RbPrSe₂ [R3̄m, #166] (pressure: 1.5 GPa) was studied in mBEEF, where its ⟨vF⟩ equals 0.633 10⁵ m/s, its spin polarisation of the electronic states near the Fermi level equals 100 % and its maximum spin magnetic moment on a single atom equals 1.953 μ_B.
Within GGA-PBEsol, MoPt3Cu2 [P4/mmm] (+0.5% biaxial strain in the (001) plane) is found to have a calculated band gap Eg of 0.00 eV.
CsNa₂AsSe₄ [I4̄2m, #121] was studied in r²SCAN, where its calculated band gap Eg equals 1.65 eV.
Co₅Al₄Ge [P4/mmm, #123] was studied in GGA-PBEsol, where its enthalpy of formation equals -0.53 eV atom⁻¹.
Within HSE12s, NpMn₂Ge₂ [I4/mmm, #139] (remark: not the ground state; doubtful) is found to have a mean atomic volume of 20.2 Å³/atom.
hafnia (HfO₂) [Fm3̄m, #225] (at the lattice parameters of AmO₂) was studied in GGA-PBEsol, where its mean nearest-neighbour distance equals 2.307 Å and its mean distance between the hafnium site and the 8 closest atoms equals 2.307 Å.
Within rev-vdW-DF2, WSn₂S₃Te₂Se [Cm, #8] is found to have a mean distance between the tungsten site and the 6 closest atoms of 2.507 Å.
Within GFN1-xTB (tight binding), PtAg₁₅ [P6̄m2, #187] (remark: without LO-TO splitting) is found to have a highest-frequency Γ mode without LO–TO splitting of 165 cm⁻¹.
GeSe2 [Fdd2] (+5.4% shear strain between [100] and [010]) was studied in HSE, where its calculated direct band gap equals 2.503 eV. Experimentally, unstrained GeSe2 (P21/c) has a band gap of 2.5 eV (crystalline).
Ga₈P₄As₃Sb [P3m1, #156] (uniaxially strained by -1% along [112̄0]) was studied in GFN1-xTB (tight binding), where its mean atomic volume equals 23.7 Å³/atom.
Within r²SCAN, Ti2SiMoC4 [P3m1] (-3% biaxial strain in the (0001) plane) is found to have a mean atomic volume of 11.9 Å³/atom.
Mg₂Y₂Pt₃ [R3̄m, #166] was studied in r²SCAN, where its density of states N(E) averaged over approximately EF ± 0.2 eV equals 0.466 states/eV per atom.